## β-Ga<sub>2</sub>O<sub>3</sub>(010) slab with a fluorinated surface holding 11.6 F per nm², reaction Ga* + 3 F* + 2 HCOOH(g) → Ga vacancy + GaF(HCOO)2(g) + 2 HF(g) at a top Ga atom (originally bonded to 3 F and 2 O), 1.37 nm² cell
HSE06-D3(BJ)//r2SCAN+rVV10 results
remark: r2SCAN+rVV10 missed its lab check on which materials etch; the surface is metastable, as it has a lower form
overall reaction energy, normalised to the number of atoms removed: 3.82 eV

## crystalline YF<sub>3</sub> in Pnma, etch reaction YF3(s) + 2 Hhfac(g) → YF(hfac)2(g) + 2 HF(g)
RPBE//r2SCAN+rVV10 results
remark: only r2SCAN+rVV10 has a lab check's verdict
overall reaction energy, normalised to the number of atoms removed: 1.72 eV

## crystalline SrF<sub>2</sub> in Fm-3m, etch reaction SrF2(s) + CH3OH(g) → SrF(OCH3)(g) + HF(g)
rev-vdW-DF2//r2SCAN+rVV10 results
remark: only r2SCAN+rVV10 has a lab check's verdict
overall reaction energy, normalised to the number of atoms removed: 4.89 eV

## amorphous ZrF4, reaction Zr* + 4 F* + 3 SiCl4(g) → Zr vacancy + ZrFCl3(g) + 3 SiFCl3(g) at a top Zr atom (originally bonded to 6 F), 1.39 nm² cell
HSE06-D3(BJ)//r2SCAN+rVV10 results
remark: r2SCAN+rVV10 missed its lab check on which materials etch; one site of one small amorphous model
overall reaction energy, normalised to the number of atoms removed: 1.86 eV

## bulk ZnCl2 in Pna21, etch reaction ZnCl2(s) + 2 CO(g) → ZnCl2(CO)2(g)
r2SCAN+rVV10 results
overall reaction energy, normalised to the number of atoms removed: 1.08 eV

## five-coordinate site of α-AlF<sub>3</sub>(01-12), reaction Al* + 3 F* + 2 CO(g) → Al vacancy + AlF3(CO)2(g) at a top Al atom (originally bonded to 5 F), 1.92 nm² cell
RPBE//r2SCAN+rVV10 results
remark: not checked against measurements
overall reaction energy, normalised to the number of atoms removed: 2.53 eV

## amorphous Al<sub>2</sub>O<sub>3</sub> with 7.2 F/nm², reaction Al* + 3 F* + SiCl4(g) → Al vacancy + AlF2Cl(g) + SiFCl3(g) at a top Al atom (originally bonded to 2 O and 2 F), 1.11 nm² cell
rev-vdW-DF2//r2SCAN+rVV10 results
remark: r2SCAN+rVV10 missed its lab check on which materials etch; one patch of a glass that a learned potential made; the surface is metastable, as it has a lower form
overall reaction energy, normalised to the number of atoms removed: 2.52 eV

## β-ZrF<sub>4</sub>(100) bearing one additional ZrF<sub>4</sub> unit, reaction Zr* + 4 F* + 4 SiCl4(g) → ZrCl4(g) + 4 SiFCl3(g) at the added Zr atom (originally bonded to 6 F), 1.54 nm² cell
r2SCAN+rVV10 results
remark: this method missed its lab check on which materials etch
overall reaction energy, normalised to the number of atoms removed: 0.65 eV

## (01-12) GaF<sub>3</sub> with one additional GaF<sub>3</sub> unit, reaction Ga* + 3 F* + 3 Hhfac(g) → Ga(hfac)3(g) + 3 HF(g) at the added Ga atom (originally bonded to 6 F), 2.01 nm² cell
rev-vdW-DF2//r2SCAN+rVV10 results
remark: r2SCAN+rVV10 missed its lab check on which materials etch
overall reaction energy, normalised to the number of atoms removed: 0.96 eV

## bulk SnF4 in I4/mmm, etch reaction SnF4(s) + CH3OH(g) → SnF3(OCH3)(g) + HF(g)
ωB97M-V//r2SCAN+rVV10 results
remark: only r2SCAN+rVV10 has a lab check's verdict
overall reaction energy, normalised to the number of atoms removed: 2.17 eV

## HfF<sub>4</sub> in the amorphous phase, reaction Hf* + 4 F* + 2 HCl(g) → Hf vacancy + HfF2Cl2(g) + 2 HF(g) at a top Hf atom (originally bonded to 6 F), 1.39 nm² cell
HSE06-D3(BJ)//r2SCAN+rVV10 results
remark: r2SCAN+rVV10 missed its lab check on which materials etch; one site of one small amorphous model
overall reaction energy, normalised to the number of atoms removed: 2.97 eV

## crystalline LiF in Fm-3m, etch reaction LiF(s) + H2(g) → LiH(g) + HF(g)
HSE06-D3(BJ)//r2SCAN+rVV10 results
remark: only r2SCAN+rVV10 has a lab check's verdict
overall reaction energy, normalised to the number of atoms removed: 5.14 eV

## crystalline InF<sub>3</sub> in R-3c, etch reaction InF3(s) + pyridine(g) → InF3(py)(g) (py = pyridine)
RPBE//r2SCAN+rVV10 results
remark: only r2SCAN+rVV10 has a lab check's verdict
overall reaction energy, normalised to the number of atoms removed: 0.74 eV

## amorphous HfOF2, reaction Hf* + 4 F* + HCl(g) → Hf vacancy + HfF3Cl(g) + HF(g) at a top Hf atom (originally bonded to 6 F), 1.39 nm² cell
RPBE//r2SCAN+rVV10 results
remark: r2SCAN+rVV10 missed its lab check on which materials etch; one site of one small amorphous model
overall reaction energy, normalised to the number of atoms removed: 0.97 eV

## ZnF<sub>2</sub>(110), reaction Zn* + 2 F* + 2 CH3OH(g) → Zn vacancy + Zn(OCH3)2(g) + 2 HF(g) at a top Zn atom (originally bonded to 5 F), 1.65 nm² cell
RPBE//r2SCAN+rVV10 results
remark: r2SCAN+rVV10 missed its lab check on which materials etch
overall reaction energy, normalised to the number of atoms removed: 2.66 eV

## AlOF in the amorphous phase, reaction Al* + 3 F* + 2 C2H6(g) → Al vacancy + AlF(C2H5)2(g) + 2 HF(g) at a top Al atom (originally bonded to 4 F and 2 O), in a rebuilt form of the surface, 1.39 nm² cell
RPBE//r2SCAN+rVV10 results
remark: r2SCAN+rVV10 missed its lab check on which materials etch; one site of one small amorphous model
overall reaction energy, normalised to the number of atoms removed: 6.84 eV

## crystalline NiCl<sub>2</sub> in R-3m, etch reaction NiCl2(s) + Hhfac(g) → NiCl(hfac)(g) + HCl(g)
r2SCAN+rVV10 results
overall reaction energy, normalised to the number of atoms removed: 2.32 eV

## crystalline ScF<sub>3</sub> in Pm-3m, etch reaction ScF3(s) + 2 H(Me2amd)(g) → ScF(Me2amd)2(g) + 2 HF(g) (Me2amd = N,N'-dimethylacetamidinate)
RPBE//r2SCAN+rVV10 results
remark: only r2SCAN+rVV10 has a lab check's verdict
overall reaction energy, normalised to the number of atoms removed: 3.32 eV

## crystalline CuI in F-43m, etch reaction CuI(s) + pyridine(g) → CuI(py)(g) (py = pyridine)
r2SCAN+rVV10 results
overall reaction energy, normalised to the number of atoms removed: 0.57 eV

## crystalline MgCl<sub>2</sub> in R-3m, etch reaction MgCl2(s) + NH3(g) → MgCl2(NH3)(g)
rev-vdW-DF2//r2SCAN+rVV10 results
remark: only r2SCAN+rVV10 has a lab check's verdict
overall reaction energy, normalised to the number of atoms removed: 1.21 eV

## LaF3(0001), reaction La* + 3 F* + 3 HNMe2(g) → La vacancy + La(NMe2)3(g) + 3 HF(g) at a top La atom (originally bonded to 9 F), 1.33 nm² cell
rev-vdW-DF2//r2SCAN+rVV10 results
remark: r2SCAN+rVV10 missed its lab check on which materials etch
overall reaction energy, normalised to the number of atoms removed: 9.77 eV

## fluorinated m-HfO<sub>2</sub>(-111), F areal density 18.3 × 10¹⁴ cm⁻², reaction Hf* + 4 F* + 2 CH3COOH(g) → Hf vacancy + HfF2(CH3COO)2(g) + 2 HF(g) at a top Hf atom (originally bonded to already come out onto the surface, 6.3 Å from its site, and has 6 F), in a rebuilt form of the surface, 1.31 nm² cell
HSE06-D3(BJ)//r2SCAN+rVV10 results
remark: r2SCAN+rVV10 missed its lab check on which materials etch; the surface has many rebuilt forms, and lower ones may exist; the surface is metastable, as it has a lower form
overall reaction energy, normalised to the number of atoms removed: 2.75 eV

## bare (111) facet of bixbyite-structured In<sub>2</sub>O<sub>3</sub>, reaction In* + 3 Htfac(g) → In vacancy holding 3 H + In(tfac)3(g) (tfac = trifluoroacetylacetonate) at a top In atom (originally bonded to 5 O), 1.78 nm² cell
HSE06-D3(BJ)//r2SCAN+rVV10 results
remark: r2SCAN+rVV10 missed its lab check on which materials etch
overall reaction energy, normalised to the number of atoms removed: -1.06 eV

## crystalline CuCl<sub>2</sub> in C2/m, etch reaction CuCl2(s) + DME(g) → CuCl2(DME)(g) (DME = 1,2-dimethoxyethane)
HSE06-D3(BJ)//r2SCAN+rVV10 results
remark: only r2SCAN+rVV10 has a lab check's verdict
overall reaction energy, normalised to the number of atoms removed: 0.98 eV